DFT results

Within r2SCAN, the CsLu₄Ga₃Hf₂O₁₅(0001) surface (space group P3) is found to have a surface formation energy of 0.2 J m-2.